[RPBE] Σ97 (5 5 12)[1-10] symmetric tilt grain boundary in bcc Ta (remark: the same calculation in r2SCAN missed its lab check; may depend on the cell's size): excess energy of the grain boundary per unit area = 0.859 J/m^2
[r2SCAN] Σ11 (113)[1-10] symmetric tilt grain boundary in bcc W (remark: this method missed its lab check): excess energy of the grain boundary per unit area = 2.599 J/m^2, interfacial excess volume per unit area = 0.32 Å
[r2SCAN] Σ21 (4-21)[11-2] symmetric tilt grain boundary in L12 Al3Sc (remark: not checked against measurements): excess energy of the grain boundary per unit area = 1.068 J/m^2, interfacial excess volume per unit area = 0.47 Å
[r2SCAN] Σ13 (510)[001] symmetric tilt grain boundary in CsCl-type RuAl (remark: not checked against measurements): excess energy of the grain boundary per unit area = 1.439 J/m^2, interfacial excess volume per unit area = 0.20 Å
[r2SCAN] the Σ53 (950)[001] symmetric tilt grain boundary in fcc Cu (remark: this method missed its lab check): excess energy of the grain boundary per unit area = 0.996 J/m^2, interfacial excess volume per unit area = 0.31 Å
[PBEsol] hcp Hf (11-23)[1-100] symmetric tilt grain boundary (remark: the same calculation in r2SCAN missed its lab check; the boundary is a wide layer): excess energy of the grain boundary per unit area = 0.903 J/m^2
[r2SCAN] the (10-14)[1-210] symmetric tilt grain boundary in hcp Os (remark: this method missed its lab check): excess energy of the grain boundary per unit area = 2.233 J/m^2, interfacial excess volume per unit area = 0.27 Å
[r2SCAN] Σ9 (114)[1-10] symmetric tilt grain boundary in fluorite CoSi2 (remark: not checked against measurements): excess energy of the grain boundary per unit area = 1.242 J/m^2, interfacial excess volume per unit area = 0.30 Å